DFT results

The reaction O-H* + MoOCl4 → O-MoOCl3* + HCl at a full inhibitor layer of acetylacetone (enol) (bound by Hacac + OH* → C5H7O2* + H2O; 3.6 per nm²) on amorphous Al2O3 with 7.2 OH per nm² (1.11 nm² cell) was studied in optB88-vdW//r2SCAN+rVV10 (remark: not checked against measurements; from a constrained structure, not a true saddle; one patch of a glass that a learned potential made; the adsorbed precursor is ionized, so this holds only at about one per cell; the slab has a lower form), where its Ea from the adsorbed state equals 2.06 eV.
The etch step (*O)SiF3 + H2S(g) → *OH + SiF3(SH)(g) (H2S breaking the last Si-O back bond; once the site has reacted with 1 HF) on α-quartz SiO2(0001) surface with 9.7 geminal OH groups per nm² (1.44 nm² supercell) was studied in rev-vdW-DF2//r2SCAN+rVV10 (remark: r2SCAN+rVV10 missed its lab check on barriers), where its energy barrier from the adsorbed reactants to the transition state equals 1.82 eV, its saddle-point energy relative to the separated-reactant asymptote equals 1.41 eV and its transition-state energy relative to the adsorbed products equals 1.25 eV.
Within HSE06-D3(BJ)//r2SCAN+rVV10, the reaction BuSH → SBu* + H* (by S-H scission, opening one of the surface's Si-Si bonds; BuSH = butanethiol) on OH/H-terminated Si(100)-(2×1) (one of each per dimer, all OH on the same side of the dimer row) (1.18 nm² surface unit cell) (remark: r2SCAN+rVV10 missed its lab check on barriers) is found to have an Ea from the adsorbed state of 1.57 eV and a ΔE‡ relative to the separated reactants of 0.86 eV.
Within HSE06-D3(BJ)//r2SCAN+rVV10, the etch step Br2(g) → Br (on 1 In and 1 Zn) + Br (on 1 O) (Br2 breaking its Br-Br bond) on amorphous InGaZnO4 (bare surface) (1.16 nm² supercell) (remark: not checked against measurements; a lower path may exist; one patch of a glass that a learned potential made) is found to have an activation barrier (from an intermediate) of 0.49 eV, a saddle-point energy relative to the separated-reactant asymptote of -1.06 eV, a reverse activation energy from an intermediate of 0.15 eV and an overall barrier height (largest energy of any state relative to any preceding state) of 0.49 eV.
Within r2SCAN+rVV10, the reaction C2H5S* → C2H5* + S* at a full inhibitor layer of ethanethiol (bound by EtSH → C2H5S* + ½ H2; 5.9 per nm²) on clean (110) facet of Mo (1.54 nm² surface unit cell) (remark: this method missed its lab check on layers' densities and losses) is found to have an activation barrier of 0.60 eV.
Within rev-vdW-DF2//r2SCAN+rVV10, the etch step (*C)3SiH + HF(g) + HF(g) → (*C)3SiF + HF(g) + H2(g) (HF replacing H, with a second HF as the proton's relay) on H-terminated 4H-SiC(0001) (one H per surface Si atom) (0.98 nm² supercell) (remark: r2SCAN+rVV10 missed its lab check on barriers; on the hexagonally stacked one of this polytype's two terraces) is found to have an energy barrier from the adsorbed reactants to the transition state of 1.45 eV, a saddle-point energy relative to the separated-reactant asymptote of 1.01 eV and a transition-state energy relative to the adsorbed products of 2.55 eV.
Within ωB97M-V//r2SCAN+rVV10, the reaction Hf(NMe2)4 → Hf(NMe2)3* + NMe2* (dissociative adsorption) on clean (-111) facet of monoclinic ZrO2 (surface cell area 1.33 nm²) (remark: r2SCAN+rVV10 missed its lab check on barriers; a higher saddle may lie on the way) is found to have an activation barrier from the adsorbed state of 0.91 eV, a ΔETS with reactants at infinite separation as reference of -3.20 eV and a reverse activation energy of 0.29 eV.
The reaction GeH4(g) → GeH3* + H* (dissociative adsorption) at the two atoms of one dimer (bare Ge and bare Ge) on clean Si(001)-(2×1) whose top two atomic layers are Ge (surface cell area 2.36 nm²) was studied in HSE06-D3(BJ)//r2SCAN+rVV10 (remark: r2SCAN+rVV10 missed its lab check on barriers), where its activation barrier from the adsorbed state equals 0.75 eV, its ΔETS with reactants at infinite separation as reference equals 0.29 eV, its reverse activation energy equals 2.03 eV and its energetic span δE, max(Ej − Ei) with state j after state i equals 0.75 eV.
The reaction O-H* + HfCp2Me2 → O-Hf(C5H5)Me2* + CpH (HfCp2Me2 = bis(cyclopentadienyl)dimethylhafnium) on amorphous HfO2 surface bearing 6.7 OH groups per nm² (1.19 nm² surface unit cell) was studied in r2SCAN+rVV10 (remark: this method missed its lab check on barriers; one patch of a glass that a learned potential made), where its Ea from the adsorbed state equals 1.19 eV and its ΔE‡ relative to the separated reactants equals -0.03 eV.
Within r2SCAN+rVV10, the reaction O-H* + Sn(iPr)(NMe2)3 → O-Sn(iPr)(NMe2)2* + HNMe2 (first ligand exchange) on bixbyite-structure In2O3(111) surface hydroxylated with 3.4 bridge-bonded OH per nm² (surface cell area 1.78 nm²) (remark: this method missed its lab check on barriers) is found to have an activation barrier from the adsorbed state of 0.04 eV, a ΔETS with reactants at infinite separation as reference of -1.76 eV, a barrier for the back reaction of the adsorbed products of 0.03 eV and a max(Ej − Ei) over all states i and later states j of the reaction path, including the desorbed state of 0.90 eV.
The etch step (*Ge)3GeCl + NH3(g) → (*Ge)3Ge(NH2) + HCl(g) (NH3 replacing Cl) on Ge(111), with one Cl on each top Ge atom (1.25 nm² cell) was studied in HSE06-D3(BJ)//r2SCAN+rVV10 with a ωB97M-V cluster correction (remark: r2SCAN+rVV10 missed its lab check on barriers; other bonds change too), where its energy barrier from the adsorbed reactants to the transition state equals 0.85 eV, its saddle-point energy relative to the separated-reactant asymptote equals 0.73 eV, its reverse activation energy from an intermediate equals 0.47 eV and its max(E_later − E_earlier) over all pairs of states on the reaction pathway, desorption included equals 0.85 eV.
The reaction PH3 → PH2* + H* (with the H going to the surface's N, opening one of the surface's Si-N bonds) on a-Si3N4 with 4.3 NH2/nm² and 4.3 NH/nm² (1.16 nm² surface unit cell) was studied in rev-vdW-DF2//r2SCAN+rVV10 (remark: r2SCAN+rVV10 missed its lab check on barriers; an unconfirmed saddle; its edge-sharing tetrahedra may be unusually reactive; one patch of a glass that a learned potential made; the saddle may be that of another motion; the slab has a lower form), where its Ea from the adsorbed state equals 1.03 eV and its ΔE‡ relative to the separated reactants equals 0.72 eV.
The reaction O-GaEt2* + H2O → O-GaEt(OH)* + C2H6 (co-reactant's ligand exchange; following O-H* + GaEt3 → O-GaEt2* + C2H6; the grafted Ga is bonded to one O and one OH of the surface) on OH-covered wurtzite ZnO(0001) with 5.6 bridging OH groups per nm² (surface cell area 1.08 nm²) was studied in HSE06-D3(BJ)//r2SCAN+rVV10 (remark: r2SCAN+rVV10 missed its lab check on barriers; a higher saddle may lie on the way; the barrier may be largely the molecule's release from another site; the polar slab has an unscreened field; the saddle covers only a later part of the step), where its activation barrier from the adsorbed state equals 1.62 eV, its ΔETS with reactants at infinite separation as reference equals 0.20 eV and its barrier for the back reaction of the adsorbed products equals 1.49 eV.
The reaction O-H* + Hf(MeCp)2Me(OMe) → O-Hf(MeCp)2(OMe)* + CH4 (Hf(MeCp)2Me(OMe) = methoxo(methyl)bis(methylcyclopentadienyl)hafnium) on Cu2O(100) with 5.6 bridging OH/nm² (model of native copper oxide) (1.43 nm² surface unit cell) was studied in rev-vdW-DF2//r2SCAN+rVV10 (remark: r2SCAN+rVV10 missed its lab check on barriers), where its Ea from the adsorbed state equals 0.99 eV and its ΔE‡ relative to the separated reactants equals 0.06 eV.
The reaction AsH3(g) → AsH2* + H* (dissociative adsorption; AsH2 goes to the Ga atom and H to the As atom) at the two atoms of one dimer (bare Ga and bare As) on clean GaAs(001)-c(4×4)α (the dimer is the middle one of its block, 1.28 nm² cell) was studied in HSE06-D3(BJ)//r2SCAN+rVV10 (remark: r2SCAN+rVV10 missed its lab check on barriers), where its activation barrier from the adsorbed state equals 1.22 eV, its ΔETS with reactants at infinite separation as reference equals 0.42 eV and its reverse activation energy equals 1.23 eV.
The reaction MoO2Br2 → MoO2Br* + Br* on clean TiN(100) (1.16 nm² surface unit cell) was studied in optB88-vdW//r2SCAN+rVV10 (remark: r2SCAN+rVV10 missed its lab check on barriers), where its Ea from the adsorbed state equals 0.64 eV and its ΔE‡ relative to the separated reactants equals -3.71 eV.
The reaction MoO2Cl2 → MoO2Cl* + Cl* on clean NiAl(110) (0.92 nm² surface unit cell) was studied in RPBE//r2SCAN+rVV10 (remark: r2SCAN+rVV10 missed its lab check on barriers; a higher saddle may lie on the way; a structure isn't fully relaxed), where its Ea from the adsorbed state equals 0.07 eV.
Within rev-vdW-DF2//r2SCAN+rVV10, the reaction MoOF4 → MoOF3* + F* on amorphous WO3 with 4.1 OH/nm² (model of the native oxide on W) (1.46 nm² surface unit cell) (remark: r2SCAN+rVV10 missed its lab check on barriers; one patch of a glass that a learned potential made; other bonds change too) is found to have an Ea from the adsorbed state of 0.40 eV and a ΔE‡ relative to the separated reactants of -0.40 eV.
The reaction H2 → H* + H* (on the surface's metal atoms) on bare cubic TaN(100), distorted (1.54 nm² cell) was studied in rev-vdW-DF2//r2SCAN+rVV10 (remark: r2SCAN+rVV10 missed its lab check on barriers; a structure isn't fully relaxed; its electronic state is in doubt; the ideal slab's distortion is peculiar to this cell), where its Ea from the adsorbed state equals 0.38 eV and its ΔE‡ relative to the separated reactants equals 0.30 eV.
Within RPBE//r2SCAN+rVV10, the ligand transfer Cl* + HCOOH → HCOO* + HCl, which hands HCOO to a top Zn atom (originally bonded to 4 Cl) on δ-ZnCl2(100) (1.82 nm² cell) (remark: r2SCAN+rVV10 missed its lab check on barriers; a lower path may exist) is found to have an intrinsic activation energy (relative to the adsorbed reactant) of 1.39 eV, a saddle-point energy relative to the separated reactants of 1.50 eV, an ETS − E_products(ads) of 1.04 eV and a largest cumulative energy rise from any state to a later one on the reaction and desorption pathway of 1.50 eV.